Simulation summary

| compound | symmetry | system | functional | strain energy per atom [meV per atom] | mean in-plane normal stress in the tension-positive convention [GPa] |
|---|---|---|---|---|---|
| SnSi3 | P3m1 | +1.6% (0001) biaxial strain, out-of-plane dimension fixed | PET-OMAD-S (machine-learned potential) | 6.029 | 2.520 |
| Sn2S3Se | P2_1/m | (001) biaxial strain, ε = -0.75% | PET-OMat-S+D3(BJ) (machine-learned potential) | 1.174 | -1.087 |